DFT results

With r²SCAN ΔSCF on r²SCAN+rVV10 geometries, we obtain for a C atom (in CH3S; bonded to 3 H and S) of reacted MeSH (split into CH3S (on Hf) and H (on O)) on bare monoclinic HfO2(-111) (coverage 0.76 per nm²) (remark: its lab check passed, but had no case like this; other products may be lower) a core-level C 1s binding energy (from the vacuum level of the adsorbate-free surface, calibrated to one measured line) of 290.15 eV.